DFT results

When rock-salt yttrium mononitride (#225) ((111) in-plane biaxial strain of -1%) is calculated with BEEF-vdW, the computed band gap is 0.3 eV. In the lab, unstrained YN (Fm-3m) shows a band gap of 1.5 eV.